Computed values

We ran r2SCAN+rVV10 on Gd₆CoCl₁₀ in P-1 and found that its formation energy is -2.17 eV/atom.